orthorhombic CuMnHfSe₄ (No. 74), (011) slab, terminated by a half layer of Mn, with Cu beneath / r2SCAN / surface energy per unit area 0.39 J/m^2
ZrO2 (Pca21), Cr on Zr's site / HSE06 / E(+/2+) - E_VBM 0.41 eV / E_CBM - E(+/2+) 5.10 eV / E(0/+) - E_VBM 1.12 eV / E_CBM - E(0/+) 4.38 eV / E(-/0) - E_VBM 1.69 eV / E_CBM - E(-/0) 3.82 eV
α-quartz SiO₂ (No. 154), nitrogen–aluminum defect pair (N_O–Al_Si) / HSE06 / E(0/+) - E_VBM 1.51 eV / E_CBM - E(0/+) 6.27 eV / E(-/0) - E_VBM 3.10 eV / E_CBM - E(-/0) 4.68 eV / E(2-/-) - E_VBM 5.61 eV / E_CBM - E(2-/-) 2.18 eV
GaSb (F-43m), Be migration by the interstitial mechanism, zinc-blende, charge +2 / HSE06 (remark: r2SCAN's barrier changed by +0.40 eV from the smaller supercell to the larger, so it may not be converged in the cell's size) / three-dimensional migration energy 0.35 eV
cristobalite-type BAsO₄ (No. 82), arsenic interstitial / r2SCAN with HSE06 band edges / number of unpaired electrons per defect of charge +5 0.00 / number of unpaired electrons per defect of charge +3 0.00 / number of unpaired electrons per defect of charge +1 0.00 / number of unpaired electrons per defect of charge 0 1 / number of unpaired electrons per defect of charge -1 0.00
cubic Cd₇ZnTe₈ (No. 216), tellurium-on-zinc antisite defect, in the growth that favours it most / r2SCAN+rVV10 with HSE06 band edges / formation energy for EF in the middle of the band gap 1.26 eV
monoclinic Ca₅MgTe₆ (No. 12), hydrogen interstitial / r2SCAN+rVV10 with HSE06 band edges / E(-/+) - E_VBM 1.07 eV / E_CBM - E(-/+) 1.30 eV
ZrCuSiP (P4/nmm), (001) surface, ending in P over Zr / r2SCAN / E_vac − EF 5.26 eV
orthorhombic CsB₃O₅ (No. 19), (001) slab, terminated by a half layer of O, with B, a half layer of O, O, Cs, B, B, O, O, O, O, B, B, Cs, O, 2 O, B, B, 2 O and O beneath / r2SCAN / occupied surface-state energy relative to the VBM 1.82 eV / tensile surface stress τ averaged over in-plane directions -0.2 N/m
monoclinic IrSbAs (No. 14), selenium incorporated on the arsenic sublattice, in the growth that favours it most / r2SCAN with HSE06 band edges (remark: further charges may be stable) / formation energy for EF in the middle of the band gap 0.45 eV
monoclinic Sr₂NdTaO₆ (No. 14), fluorine incorporated on the oxygen sublattice, site 4e at 0.18 0.04 0.27 / r2SCAN with HSE06 band edges (remark: further charges may be stable) / 0–0 transition energy for hole capture starting from charge state 0 4.84 eV / structural relaxation energy after a defect of charge 0 captures a hole 1.02 eV / mean energy of the phonons coupled to hole capture by a centre of charge 0 76 meV / lower bound on the electron–phonon coupling strength (Huang–Rhys S) for hole capture at defect charge 0 13.5 / classical activation barrier to radiationless hole capture at a centre of charge 0 3.58 eV / emission peak energy for radiative hole capture in charge state 0 3.82 eV
trigonal BaIr₂O₆ (No. 162), (101̄1) slab, terminated by 2 O, with Ir beneath / r2SCAN / outward shift δz of outer O atoms with respect to mid-slab 0.03 angstrom